Simulation summary

Crystal & Case & Theory & Remark & ⁶⁷Zn NMR quadrupolar coupling parameter C_Q [MHz] & Asymmetry parameter η of the electric field gradient tensor \\
\hline
a-InGaZnO$_{4}$ & Zn atom (bonded to 4 O; 3.93 Å from the defect) at an O vacancy holding one H (charge -1; as H on metal; the missing O was bonded to 3 In and 1 Ga; nearest metals In at 2.1 Å, In at 2.3 Å, Ga at 2.4 Å, In at 2.6 Å and Ga at 3.7 Å) & DFT-r2SCAN & such values missed their lab check; a learned potential made the glass; metals trap two of the electrons, and in HSE06 such forms are almost never as stable as charge +1 & -17.9 & 0.76 \\